Crystal; Space group; System; Functional; Remark; Result
Ga-Zn-O in the amorphous phase (Ga:Zn at. ratio 1:2); -; "O atom (bonded to 2 Ga and 1 Zn; 2.76 Å from the defect) at interstitial H (charge -1; as a hydroxyl; nearest metals Zn at 2.4 Å, Ga at 2.6 Å, Zn at 2.6 Å, Ga at 2.6 Å and Zn at 3.0 Å)"; HSE06 on r2SCAN geometries; "such values missed their lab check; a learned potential made the glass; metals trap two of the electrons, and in HSE06 such forms are almost never as stable as charge +1"; C_Q (e²qQ/h) of ¹⁷O 6.00 MHz
aqueous cleavage of the Si-N bond of SiCl(OH)2-NHSiH3 (a cluster model of nitride with leftover Cl) by HO2⁻ (keeping its O-O bond); -; 3 additional explicit water molecules, 1 M etchant, associative mechanism; r2SCAN-D4/SMD//B3LYP-D4; "this method missed its lab check; ωB97M-V's Si-N barriers are far below those from measured etch rates"; "ΔG‡ at 25 °C (maximum rise in G from the reactants or any prior minimum) 46.6 kJ/mol; lg(k/s⁻¹) per bond from Eyring theory at 25 °C and c(etchant) = 1 mol/L 4.6"
the reaction SiH2I2* → SiH2I* + I* on Co/Si-terminated CoSi(100) precovered with 3.4 CO per nm²; -; 1.17 nm² cell; r2SCAN+rVV10//rev-vdW-DF2; "the same calculation in rev-vdW-DF2 missed its lab check on clean surfaces' barriers; an adsorbed state may be short-lived; the slab's lower magnetic state isn't used"; E_a from the adsorbed reactant 0.47 eV
clean (001) facet of m-HfO2; -; "etch step *HfCl2 + HCl(g) → *HfCl2-Cl + H (on 1 O), where Cl is shared with Hf (HCl splitting its H-Cl bond; once the site has reacted with 2 HCl), surface area of 1.06 nm² per cell"; r2SCAN+rVV10; "not checked against measurements; the surface is metastable, as it has a lower form"; reaction energy with the separated reactants as the zero of energy -1.06 eV
ditantalum nitride; P-31m, trigonal; phosphorus interstitial (P_i), energetically preferred kick-out site, P on the N site with the N atom pushed off-lattice, P coordinated by 6 Ta, P2 molecule as P source; PBEsol on rescaled r2SCAN geometries; "not checked against measurements; the lowest interstitial has a host atom off its site, which may take a high barrier to reach; in the undisturbed crystal it would dissolve less, bind to vacancies more strongly and perhaps move faster"; "dissolution energy neglecting zero-point vibrations 1.13 eV; solution energy with zero-point vibrational energy (ZPVE) evaluated at the r2SCAN level 1.20 eV"
amorphous In-Zn oxide (In:Zn = 5:1); -; "O atom (bonded to 4 In; 3.47 Å from the defect) at an O vacancy with one H 2.1 Å away (charge -1; as H on metal; the missing O was bonded to 3 In; the metals nearest to the vacant site are In at 1.7 Å, In at 1.8 Å, In at 2.2 Å, In at 3.6 Å and In at 3.9 Å)"; HSE06 on r2SCAN geometries; "such values missed their lab check; a learned potential made the glass; the structure isn't a minimum in HSE06; metals trap two of the electrons, and in HSE06 such forms are almost never as stable as charge +1"; C_Q (e²qQ/h) of ¹⁷O 3.69 MHz
Si–N bond cleavage in Si(NH2)F2-NHSiH3 (a silicon nitride cluster model) by OH⁻ with N(CH3)4⁺ in aqueous solution; -; 3 additional explicit water molecules, 1 M preassociated etchant, associative pathway; ωB97M-V/C-PCM//B3LYP-D4; this method missed its lab check; "G(reactant complex) − G(separated reactants) at 25 °C 21.8 kJ/mol; ΔG of the first intermediate (adduct) vs. separated reactants at 25 °C -58.6 kJ/mol; G(TS2) − G(separated reactants) for H transfer at 25 °C 11.5 kJ/mol; ΔG(separated reactants → adduct Int2) at 25 °C 9.9 kJ/mol; free energy of the product complex with respect to the isolated reactants at 25 °C -73.9 kJ/mol"
[Ti(C6H4O2)(OH)(H2O)4]⁺ cation in water; -; "pentagonal bipyramidal, singlet, ligand bound by 2 phenolic O; ligand, in any protonation state: catecholate"; B3LYP-D4/C-PCM with no outer waters; -; "O–H bond length for the most positively charged H 0.971 angstrom; ZPE correction 527.1 kJ/mol; number of atoms coordinated to Ti 7"
near-interface hydrogen interstitial in a-Al2O3/ML-WSe2; -; ML WSe2, d = 0.4 Å from interface 2, coordinated by 1 O for q = +1 and by 2 Al for q = -1; HSE06+D3(BJ); "one site in one model; its depth differs with its charge"; "net spin polarization N↑ − N↓ in charge state -1 0.00 μB; d_min of the H atom (bond to Al, q = -1) 1.653 angstrom; IAO atomic charge of H for the defect in charge state -1 -0.27 e"
conversion of surface-bound (CH3)2NNH2 to surface-bound CH3N(CH2)NH2 and one H adatom on Mo(110) with acac preadsorbed at an areal density of 2.3 nm⁻²; -; 1.75 nm² cell, acac: acetylacetonate; r2SCAN+rVV10//rev-vdW-DF2; "the same calculation in rev-vdW-DF2 missed its lab check on clean surfaces' barriers; the layer has a lower arrangement that the search missed; any barrier to entering the layer is left out"; apparent activation barrier, referenced to the gas-phase reactant -0.88 eV
abstraction Zn(CH3)2(g) + NH2(g) → Zn(CH2)(CH3)(g) + NH3(g); -; -; ωB97X-D3(BJ); -; "first reactant's reacting C–H bond length 1.10 angstrom; Mayer bond order in reactant 1 of the C–H bond involved in the reaction 0.96; Hirshfeld charge of Zn in the first reactant 0.48 e; Hirshfeld charge q(C) at the first reactant's reaction site -0.32 e"
cobalt aluminide; Pm-3m, cubic; argon interstitial (Ar_i), most favorable site, Ar coordination: 2 Co + 4 Al, reference state: Ar(g); r2SCAN+rVV10 on rescaled r2SCAN geometries; "not checked against measurements; run without spin, though r2SCAN would give the crystal moments; the small cell strains the interstitial, raising its energy"; "dissolution energy neglecting zero-point vibrations 13.98 eV; solution energy with zero-point vibrational energy (ZPVE) evaluated at the r2SCAN level 14.05 eV"
SiMe3(NHSiMe3) adsorbed on α-cristobalite SiO2(101) with 4.9 F per nm²; -; 0.61 intact molecules per nm²; RPBE-D3//r2SCAN+rVV10; not checked against measurements; ΔE_ads (negative means binding) -0.56 eV
amorphous In-Ga-Zn oxide (In:Ga:Zn = 1:4:1); -; "In atom (with a share of the trapped electrons; neighbours O at 2.14, 2.23, 2.42 and 2.47 Å; nearest metal Zn at 2.71 Å; 4.24 Å from the defect) at interstitial H (charge -1; as a hydroxyl; nearest metals Ga at 2.4 Å, Zn at 2.5 Å, Ga at 2.8 Å, In at 2.8 Å and Zn at 3.0 Å)"; r²SCAN; "such values missed their lab check, which had only other elements; a learned potential made the glass; metals trap two of the electrons, and in HSE06 such forms are almost never as stable as charge +1"; "quadrupole coupling constant C_Q of ¹¹⁵In -354 MHz; asymmetry parameter of the nuclear quadrupole interaction 0.39"
unsupported (010) nanosheet comprising 6 cationic layers of antipolar Pbca-ZrO2; -; HF adsorbed on both surfaces at 2 per 51 Å² each, indexed to lattice parameters 10.1, 5.3 and 5.1 Å; one-shot HSE06 on r2SCAN+rVV10 orbitals and geometries; "this method missed its lab check; sensitive to the arrangement of H; the k-mesh can miss a band edge"; ionisation energy I from bulk E_v (mean of top and bottom faces) 8.55 eV
isolated slab with 6 metal-atom layers built from bulk ferroelectric Pca21 ZrO2 in the (001) orientation; -; polar axis: c, cell: 1x2 (53 Å²), adsorbates per cell: 2 each of OH⁻ (positive face) and H⁺ (negative face), dopants per cell: 2 Al on Zr sites (middle layers), O vacancies per cell: 1; r2SCAN+rVV10; "not checked against measurements; the doped film is only metastable"; "average bond-vector distortion on doping, cation layer 1 counted from the P⁺ face 0.31 angstrom; average bond-vector distortion on doping, cation layer 2 counted from the P⁺ face 0.43 angstrom; average bond-vector distortion on doping, cation layer 3 counted from the P⁺ face 0.64 angstrom; average bond-vector distortion on doping, cation layer 4 counted from the P⁺ face 0.13 angstrom; average bond-vector distortion on doping, cation layer 5 counted from the P⁺ face 0.10 angstrom; average bond-vector distortion on doping, cation layer 6 counted from the P⁺ face 0.04 angstrom"